Within PBE+U, NaInO2 (sodium indate) in R-3m, rhombohedral is found to have an electron effective mass of 0.22 electron masses.

VMoN2 in Pmm2, orthorhombic was studied in PBE, where its density of states within about 0.2 eV of the Fermi level equals 0.471 states/eV per atom and its mean Fermi velocity equals 3.905 10⁵ m/s.